DFT results

| Formula | Symmetry | System | Theory | Remark | Result |
|---|---|---|---|---|---|
| tetragonal BiIn | P4/nmm | As substitutional on In (AsIn), 1 in 16 | DFT-PBEsol | - | density of states within about 0.4 eV of the Fermi energy 0.378 states/eV per atom |
| tetragonal P2Pd7SnTe2 | I4/mmm | As substitutional on Te (AsTe), 1 in 4 | DFT-r2SCAN | doubtful: the average over energy may be far from the value at the Fermi level itself, and can even change the other way | density of states within about 0.4 eV of the Fermi energy 0.370 states/eV per atom |
| tetragonal InTeZr | P4/nmm | - | HSEsol | - | density of states within about 0.4 eV of the Fermi energy 0.405 states/eV per atom |
| Ni6In2N | P4/mmm | neutral Ni vacancy (13-fold site), 36-atom cell | MS-B86bl | - | density of states within about 0.4 eV of the Fermi energy 0.744 states/eV per atom |
| trigonal As2Ga3In3N4 | P3m1 | - | DFT-PBEsol | - | density of states within about 0.4 eV of the Fermi energy 0.172 states/eV per atom |
| Ti4SiGeW2C8 | Cm | - | OFR2 | - | density of states within about 0.4 eV of the Fermi energy 0.308 states/eV per atom |
| SrAu2Cu | R-3m | Ni substituting for Cu, 1 in 8 | r2SCAN+rVV10 | - | density of states within about 0.4 eV of the Fermi energy 0.331 states/eV per atom |
| tetragonal FeMg2Pd9 | P4/mmm | neutral Fe vacancy defect (VFe), 48-atom cell | BEEF-vdW | - | density of states within about 0.4 eV of the Fermi energy 0.910 states/eV per atom; spin polarization around the Fermi energy -15.93 %; net spin magnetic moment per cell 13.37 Bohr magnetons; highest spin magnetic moment among all atomic sites 3.238 Bohr magnetons |
| hexagonal CoGePd | P-62m | neutral Co-on-Ge antisite defect (CoGe) (next to 3 Co, 2 Ge and 6 Pd), 27-atom cell | DFT-r2SCAN | not the ground state | density of states within about 0.4 eV of the Fermi energy 0.520 states/eV per atom; spin polarization around the Fermi energy -61.32 %; net spin magnetic moment per cell 16.53 Bohr magnetons; highest spin magnetic moment among all atomic sites 2.118 Bohr magnetons |
| Zr4C3Si | P63/mmc | neutral Si vacancy, 64-atom cell | DFT (LDA) | doubtful | density of states within about 0.4 eV of the Fermi energy 0.257 states/eV per atom |
| trigonal Au2Ga2MgSr | P-3m1 | - | DFT-PBEsol | doubtful | density of states within about 0.4 eV of the Fermi energy 0.393 states/eV per atom |
| monoclinic AgAu5HgInMg4 | P2/m | - | r2SCAN+SOC | - | density of states within about 0.4 eV of the Fermi energy 0.246 states/eV per atom |
| MnP-type PdSi | Pnma | Pt substituting for Pd, 1 in 16 | DFT-r2SCAN | - | density of states within about 0.4 eV of the Fermi energy 0.262 states/eV per atom |
| tetragonal Al2Cu2IrPtTi2 | P-4m2 | - | SOGGA11 | - | density of states within about 0.4 eV of the Fermi energy 0.533 states/eV per atom |
| tetragonal Ag2AuIn | I4/mmm | neutral Ag vacancy defect (VAg), 36-atom cell | DFT-HSE06 | - | density of states within about 0.4 eV of the Fermi energy 0.264 states/eV per atom |
| hexagonal Hf5In3 | P63/mcm | - | HISS | - | density of states within about 0.4 eV of the Fermi energy 0.575 states/eV per atom |
| triclinic Ag3As2O8 | P-1 | - | DFT (LDA) | - | density of states within about 0.4 eV of the Fermi energy 0.339 states/eV per atom |
| hexagonal AgAs2AuBa2 | P-6m2 | neutral Ag vacancy defect (VAg), 24-atom cell | DFT (LDA) | - | density of states within about 0.4 eV of the Fermi energy 0.231 states/eV per atom |
| tetragonal Ba2Cu4GeSb3 | P-4m2 | neutral Cu vacancy defect (VCu) (site 1 of 3), 30-atom cell | DFT-HSE06 | - | density of states within about 0.4 eV of the Fermi energy 0.326 states/eV per atom |
| orthorhombic Ge2Hf2PdZn | Pmc21 | Al substitutional on Zn (AlZn), 1 in 4 | DFT-PBEsol | - | density of states within about 0.4 eV of the Fermi energy 0.515 states/eV per atom |
| Rh6In3B2Sn2 | P-62m | neutral In vacancy, 26-atom cell | HSEsol | - | density of states within about 0.4 eV of the Fermi energy 0.299 states/eV per atom |
| cubic La4PoTe3 | Pm-3m | Bi substitutional on Po (BiPo), 1 in 4 | DFT (LDA) | - | density of states within about 0.4 eV of the Fermi energy 0.569 states/eV per atom |
| trigonal Pt4SSe5Te2 | P3m1 | Cl substitutional on Se (ClSe) (site 1 of 5), 1 in 15 | rVV10 | - | density of states within about 0.4 eV of the Fermi energy 0.366 states/eV per atom |
| tetragonal Mo5NbTi2 | I4/mmm | neutral Nb-on-Mo antisite defect (NbMo) (next to 8 Mo), 32-atom cell | DFT-PBEsol | - | density of states within about 0.4 eV of the Fermi energy 0.997 states/eV per atom |